DFT-r2SCAN gives LiSr$_2$Nb$_3$O$_{10}$(001) in I$\bar{4}$m2 an ionization potential of 6.0 eV. DFT-r2SCAN gives the (201) surface of orthorhombic CaZrO3 in Pnma an ionization potential of 4.2 eV. DFT-r2SCAN predicts that MgGaAlSe$_4$(100) in I$\bar{4}$ has an ionization potential of 6.2 eV. r²SCAN+rVV10 predicts that the (010) surface of Cd2ZnSe3 in Cc has an ionization potential of 6.0 eV. DFT-r2SCAN gives the (021) surface of Mg5ZnN4 in Pmmn an ionization potential of 2.5 eV. DFT-r2SCAN gives the (100) surface of LiCoN in Pnma an ionization potential of 1.8 eV. DFT-r2SCAN predicts that CsAg$_2$BiS$_3$(100) in P2$_1$/c has an ionization potential of 5.2 eV. r²SCAN+D4 gives 1T-hafnium diselenide(0001) an ionization potential of 5.9 eV. DFT-r2SCAN predicts that Ti$_3$Sn$_2$O$_{10}$(010) in Cmm2 has an ionization potential of 7.7 eV. DFT-r2SCAN gives KSbTeO$_6$(011) in Imma an ionization potential of 4.3 eV. DFT-r2SCAN gives Ca$_2$ZnN$_2$(110) in I4/mmm an ionization potential of 3.6 eV. DFT-r2SCAN gives Sn$_5$W$_8$O$_{22}$(10$\bar{1}$0) in P6$_3$/m an ionization potential of 5.7 eV. DFT-r2SCAN gives Ga$_3$SiCN$_3$(120) in Pmn2$_1$ an ionization potential of 5.4 eV. DFT-r2SCAN predicts that the (111) surface of Gd3YO6 in Ia-3 has an ionization potential of 5.4 eV. r²SCAN+U+rVV10 predicts that the (010) surface of KMnPO4·H2O in Pmn21 has an ionization potential of 3.8 eV. r²SCAN+rVV10 gives BiAuO$_3$(100) in Pnma an ionization potential of 6.0 eV. DFT-r2SCAN gives DyPaO$_4$(101) in P4/mmm (remark: 4f levels left out) an ionization potential of 6.5 eV. DFT-r2SCAN predicts that the (11$\bar{2}$0) face of calcium hafnate (CaHfO$_3$) in R3c has an ionization potential of 6.2 eV. DFT-r2SCAN gives the (111) face of cobalt(II,III) oxide (Co$_3$O$_4$) in Fd$\bar{3}$m an ionization potential of 4.1 eV. r²SCAN+rVV10 gives ordered Mg$_{0.5}$Zn$_{0.5}$O(120) in Pna2$_1$ an ionization potential of 5.7 eV. DFT-r2SCAN gives the (001) surface of Sr5O4 in I4/m an ionization potential of 2.3 eV. DFT-r2SCAN gives Ca$_4$RuO$_6$(11$\bar{2}$0) in R$\bar{3}$c an ionization potential of 2.8 eV. DFT-r2SCAN gives K$_2$GeAs$_2$(010) in Ibam an ionization potential of 3.0 eV. DFT-r2SCAN predicts that Ag$_3$SbS$_4$(010) in Pmn2$_1$ has an ionization potential of 5.8 eV.